DFT results

compound, space group, case, theory, remark, result
zinc-blende ZnSe, F4̄3m, "Ge atom occupying a Zn lattice site (Ge_Zn), charge 0, atom: Se with 3 Zn at 2.44 Å and 1 Ge at 2.67 Å, 2.7 Å from the defect", r2SCAN, -, ground-state partial charge on selenium from Bader analysis -0.80 e; shift in the QTAIM atomic charge of Se from its value in the defect-free crystal 0.01 e
clean (2 × 1) Si(001) surface, -, "band of the wag of SiH2 bonded to two Si (mixed with the twist of SiH2 bonded to two Si; one mode per cell) at the reacting site after the step Si2H6(g) → Si2H5* + H* (at the two atoms of one dimer (bare Si and bare Si)), 2.4 nm² cell", r2SCAN+rVV10, not checked against measurements; the product may have lower forms, per-cell infrared absorption intensity for light polarized normal to the surface 1.3 km/mol
the reaction CH3CH2CH2C* → CH3CH2CHC* + H* on Ir(100), -, -, optB88-vdW//rev-vdW-DF2, the same calculation in rev-vdW-DF2 missed its lab check, "E_TS − E_IS, with the adsorbed reactant as initial state 0.71 eV"
N₂O(ads) → N₂(ads) + O(ads) on MeCp-covered Ru(0001) (1.9 MeCp/nm²), -, 1.59 nm² cell, r2SCAN+rVV10//rev-vdW-DF2, the same calculation in rev-vdW-DF2 missed its lab check on clean surfaces' barriers, "E_TS − E_IS, with the adsorbed reactant as initial state 0.21 eV; reverse barrier referenced to the products adsorbed separately 3.10 eV; TS energy vs. gas-phase reactant -1.39 eV"
alpha-Ge, -, "H–Si defect pair (Hᵢ–Si_Ge), at the measured lattice, charge 0, spin 1/2, about C3v symmetry, nucleus: Ge with 4 Ge at 2.43 to 2.45 Å, 3.71 Å from the atom with the most spin, mean of 3 alike", PBEsol on HSE06 geometries, this charge is never the stable one; probably depends on the cell's size; the isotropic part lacks core polarization, ⁷³Ge Fermi contact hyperfine interaction -11.3 MHz; b(⁷³Ge) (hyperfine tensor with A∥ = a + 2b) 0.10 MHz
pristine rutile SnO₂(110), -, "N atom (in C9H17HfN2; bonded to 2 C and Hf; N-C 1.45 to 1.46 Å, N-Hf 2.04 Å) of reacted HfCp(NMe2)3 (split into C9H17HfN2 (on O) and C2H6N (on Sn)), coverage 0.78 per nm²", HSE06 ΔSCF on r2SCAN+rVV10 geometries, not checked against measurements; other products may be lower, "N 1s CLS referenced to N bonded to 2 C and Hf in free CpHf(NMe2)3, average of 3 like atoms 1.03 eV"
one Zn atom adsorbed on θ-TaN(0001) with NH occupying every site of the next N layer, -, -, rev-vdW-DF2, an idealized termination, "adatom–H bond length (shortest) at the most stable site 2.78 Å; Δz from the clean surface's topmost atom, at the most stable binding site 2.20 Å; Bader charge at the preferred adsorption site 0.02 e; abs(μ_spin) on the adatom (Hirshfeld, lowest site) 0.00 μB"
beta-Ga₂O₃, -, "F–Ca defect pair (F_O–Ca_Ga), in its lowest form at each charge", HSE06, not checked against measurements, "relaxation volume ΔV_rel of the +1 charge state, Fermi energy at the valence band edge 14.0 Å^3; ΔV_rel (q = +1, E_F = E_C) 21.4 Å^3"
(001) silicon with Hf₀.₅Zr₀.₅O₂ over an interlayer of SiO₂, -, Si atom (bonded to 4 O at 1.59 to 1.77 Å; 2.9 Å from the defect's centre; 1.5 Å into the amorphous SiO2 from the Si/SiO2 interface at the channel's lower face) at an O vacancy (charge +2; 2.3 Å into the amorphous SiO2 from the SiO2/Hf0.5Zr0.5O2 interface nearest the channel's lower face) in a stack, PBEsol ΔSCF on HSE06 geometries, atoms' shifts narrowly missed their lab check; one small model of the interface; includes a wider rearrangement of the stack; atoms move off their sites; the frozen core made Si's shifts 12% too large in test molecules, defect-induced shift in the Si 2p binding energy of the same atom 0.44 eV; initial-state component of the Si 2p CLS vs. the same atom in the defect-free cell 0.69 eV; contribution of final-state screening to the silicon 2p XPS shift compared with the same atom without the defect -0.25 eV
O4 Si1 Zr1, I4₁/amd, Mo in an interstitial position (Moᵢ), DD-RSH-CAM, a lower state may be missing; less sure for a partly filled d or f shell; this method missed its lab check, E(+3/+2) - E_VBM 4.05 eV; E_CBM - E(+3/+2) 3.95 eV; E(+2/+1) - E_VBM 5.22 eV; E_CBM - E(+2/+1) 2.78 eV; E(+1/0) - E_VBM 6.10 eV; E_CBM - E(+1/0) 1.89 eV
α-cristobalite SiO₂(101) surface with 4.9 single silanols/nm², -, "etch step (*O)SiF3 + HCl(g) + NH3(g) → *OH + NH3(g) + SiClF3(g) (HCl breaking the last Si-O back bond, with NH3 as the proton's relay; once the site has reacted with 2 HF), 1.63 nm² cell", HSE06-D3(BJ)//r2SCAN+rVV10, not checked against measurements; a better way to the gas may need less, total desorption energy of the two gaseous products 1.14 eV
CdTe (F-43m) with In on 1.56% of the Cd sites (2.3×10²⁰ cm⁻³), -, "periodic array of neutral dopants, at the undoped r2SCAN+rVV10 lattice, no spin-orbit coupling", r2SCAN, not checked against measurements, ΔE of the lowest split CBM level (doped minus undoped) -0.079 eV; spectral weight of the lowest level of the split conduction band edge 92 %; shift of the second-lowest split CBM level upon doping 0.502 eV; CB-edge spectral weight in the 2nd-lowest split level 8 %
the reaction RhCl(CO)2* → Rh(CO)2* + Cl* on Rh(211) precovered with 7.5 NH per nm², -, 1.07 nm² cell, harmonic transition-state theory on RPBE//rev-vdW-DF2, "the layer rearranges into a higher form than its reference, and a lower one may exist; may be too fast, as any rise to the separated fragments isn't counted", log10 of the unblocked reaction probability per gas-surface encounter at 300 °C (no blocking by the layer) 0.0
polar orthorhombic (Pca21) HfO2 with Al on 6.25% of the cation sites and W on 3.12% of the cation sites, -, "stress-free, one quasi-random Hf29Al2WO64 cell, uniform polarization reversal with the polar and spacer layers swapping roles", PBEsol, the same calculation in r2SCAN+rVV10 missed its lab check; real films switch at far lower fields, "theoretical intrinsic coercivity from the steepest slope of the polarization-reversal path, forward 10.2 MV/cm; theoretical intrinsic coercivity from the steepest slope of the polarization-reversal path, backward 12.2 MV/cm"
the aqueous cleavage of the Si-Si bond of Si(OH)3-SiH2BH3⁻ (a cluster model of boron-doped silicon) by water, -, "3 further explicit waters, in pure water, associative path", ωB97M-V/SMD//B3LYP-D4, this method missed its lab check, "electronic energy of the reactant complex relative to the isolated reactants -47.4 kJ/mol; TS1 electronic energy relative to infinitely separated reactants (Si-O bond forming, 2 H transfers) 54.8 kJ/mol; ΔE_el(separated reactants → intermediate adduct) 47.5 kJ/mol; SCF energy of TS2 relative to the separated reactants, Si-Si bond rupture with H transfer 101.7 kJ/mol; electronic energy change from the isolated reactants to the product complex -147.4 kJ/mol"
rutile (TiO₂), -, "Os atom occupying a Ti lattice site (Os_Ti), charge +3, spin 1/2, about D2h symmetry, nucleus: Ti with 6 O at 1.91 to 2.09 Å, 3.64 Å from the atom with the most spin, mean of 4 alike", r2SCAN on HSE06 geometries, "not checked against measurements; the sign means little, as η is near 1", ⁴⁷Ti QCC -22.8 MHz
"HF-mediated cleavage, with H₃PO₄, of the Si–O bond in the SiO_xN_y cluster Si(NH₂)₂(OH)–OSiH₃ in aqueous solution", -, "3 further explicit waters, etchant at 1 mol/L, its parts already together, associative path", r2SCAN-D4/SMD//B3LYP-D4, "this method missed its lab check; in ωB97M-V/SMD it lies below a neighboring minimum, so is no barrier from that side", free energy of the H-transfer transition state TS4 relative to the isolated reactants at 25 °C -84.2 kJ/mol; Gibbs energy of the hydrogen-transfer transition state TS5 referenced to infinitely separated reactants at 25 °C -77.7 kJ/mol
zinc-blende InP, F4̄3m, "Si–O defect pair (Si_In–O_P), charge 0, Cs symmetry, atom: the defect's O, with 1 Si and 1 In as neighbours", r2SCAN, -, bond angle θ(Si-O-In) 144 °
Co(CO)₂(NO)* dissociation into Co(CO)(NO)* and CO* on Co(0001), -, -, rev-vdW-DF2, -, zero-point energy correction to the forward activation energy -0.02 eV
"hydroxylated α-Al2O3(0001), with 15.3 bridging OH per nm²", -, "surface O atom (bonded to H and 2 Al, and to Ru of the adsorbate; donating 2 H bonds to O; level with the adsorbate-free surface's top heavy atom; one of 2 alike) beside the adsorbed product of the step O-H* + RuCp2 → O-Ru(C5H5)* + CpH, coverage 0.73 per nm²", r2SCAN ΔSCF on r2SCAN+rVV10 geometries, "its lab check passed, but had no case like this; the product may have lower forms", ΔBE(O 1s) vs. the substrate peak 1.62 eV; initial-state component of the O 1s binding energy shift with respect to the substrate line 1.30 eV
gas-phase dissociative electron attachment e⁻ + PtCl2(tmeda) → PtCl(tmeda) + Cl⁻, -, tmeda: tetramethylethylenediamine, B2GP-PLYP-D3(BJ)//ωB97X-D3(BJ), not checked against measurements, thermochemical onset at 0 K 0.55 eV
monoclinic HfO2, P21/c, "In on Hf's site next to La on Hf's site, charge -1, spin 1/2, about C1 symmetry, nucleus: O with 3 Hf at 2.05 to 2.13 Å, 2.74 Å from the atom with the most spin", HSE06, this charge is never the stable one, p-projected spin magnetization within the atom's PAW sphere 0.016 electrons
amorphous Zn₂SiO₄ network, -, "reaction Zn-O + HCl → Zn-Cl + H-O of one molecule with one Zn-O bond, at one 1.92 Å bond picked for a low transition state and for a low product, with the attacked Zn bonded to 4 O, and the leaving O to 1 Si and 2 Zn at angles of 94° and 153° to the bond, in the product", r2SCAN+rVV10, a learned potential made the glass; other bonds change too; the molecule splits at another bond first; the attacked bond doesn't fully break, Bader charge on the attacked Zn atom 1.35 e; leaving O Bader charge -1.48 e; Bader charge of the molecule-derived Cl -0.62 e; Bader charge on the transferred H atom 0.67 e
clean titanium (0001) surface, -, "ordered monolayer of the thiol C6H6S (R-SH → RS* + ½ H2, R = phenyl), 3.85 molecules per nm², 2 per cell", rev-vdW-DF2, "this kind of calculation missed its lab check; r2SCAN+rVV10's magnetism here may be an artefact; such changes were mostly too negative; a ring has leant over, and binds through its carbons; a packing with broken molecules is lower, so the layer may not last; without spin, though the layer may be magnetic", work function shift ΔΦ on coating -1.46 eV
an extra Rh atom in borosilicate glass with four B to 15 Si, -, "charge +1, mean over cells", PBEsol on r2SCAN geometries, not checked against measurements; the glass is a bond-switching model, energy barrier to migrate 10 Å from the most stable site 0.63 eV
clean GaN(101̄0), -, "surface Ga atom (bonded to 3 N, and to F of the adsorbate; 0.2 Å below the adsorbate-free surface's top heavy atom) beside reacted hexafluoroacetylacetone (enol) (split into C5HF6O2 (on Ga and N) and H (on N)), coverage 1.01 per nm²", PBEsol ΔSCF on r2SCAN+rVV10 geometries, "its lab check passed, but had no case like this; its calibration, in a metal, may not carry over; other products may be lower", "Ga 2p3/2 BE (vs. E_vac of the adsorbate-free surface, one-point calibration to experiment) 1122.78 eV"
bixbyite In₂O₃, Ia3̄, "Fe atom occupying an In lattice site (Fe_In), S6-symmetric In site, charge +1, 4 unpaired electrons, no free-carrier scattering, 1e20 defects/cm³", r2SCAN + T-matrix and Boltzmann transport, this method missed its lab check on dopants that give free carriers; the defect's scattering is probably a little low; leaves out scattering by the defect's spin or reorientation; the change in the bonds probably reaches beyond the atoms calculated, phonon thermal conductivity at 300 K with defect-induced force-constant changes but no mass difference 12.1 W m-1 K-1
R3m InGaZnO₄ with 11.1% of the In atoms replaced by Re (1.4×10²¹ cm⁻³), -, "crystal with Ga and Zn in separate layers, periodic array of neutral dopants, at the undoped r2SCAN lattice, no spin-orbit coupling", r2SCAN, the same calculation in HSE06 missed its lab check, "computed Δ(E_C − E_V) of the pristine host with the same density n of jellium-compensated electrons -0.002 eV; optical band gap widening (undoped host, same electron concentration, jellium background) 1.354 eV; optical effective mass m*_opt of the dopant-free host with as many extra electrons and a uniform neutralizing background 0.465 m_e; intraband plasma frequency of the pure host at equal electron doping with a homogeneous neutralizing background 2.01 eV"
a single Ti adatom on bare InAs(110), -, -, rev-vdW-DF2, "the same calculation in r2SCAN+rVV10 missed its lab check on metal adatoms; the adatom is metastable, as it's lower once it enters or rearranges the surface; it lies within the top layers, so is no ordinary adatom; functionals disagree on its spin", atomic adsorption energy with respect to the isolated atom (negative means binding) -4.008 eV
rock-salt MgO, -, "B–Al defect pair (B_Mg–Al_Mg), charge +2, Cs symmetry", HSE06 at r2SCAN's lattice, -, mean B–O distance over 3 neighbors of the defect B atom in a 78-site cell with one k-point 1.401 Å; mean Al–O distance over 4 neighbors of the defect Al atom in a 78-site cell with one k-point 1.946 Å
"GaN with dual cation substitution by Sr (12.5%) and Zr (12.5%) in the layered-hexagonal (h-BN-type) phase, layers held planar", -, "stress-free, one quasi-random Ga36Sr6Zr6N48 cell", r2SCAN, not checked against measurements, energy relative to the wurtzite phase 332.9 meV per formula unit
clean TiN(100), -, "reaction SiH3* → SiH2* + H* (further dissociation; following SiH3(NiPr2) → SiH3* + NiPr2*; the grafted Si is bonded to no atom of the surface), 1.16 nm² cell", r2SCAN+rVV10, not checked against measurements, energy of reaction 0.43 eV